DFT results

When a Cl atom (bonded to Mo; accepting an H bond from O) of intact adsorbed MoOCl4 on hydroxyl-covered (0001) face of alpha-Al₂O₃ bearing 15.3 bridged OH groups per square nanometre (coverage 0.73 per nm²) is calculated with r2SCAN+rVV10 (remark: a bond of the surface opens), the internuclear distance of the chlorine-molybdenum bond is 2.46 Å, the H···A contact length of the accepted hydrogen bond (D = O) is 2.13 Å and the height relative to the topmost heavy atom of the surface before adsorption is 2.8 Å.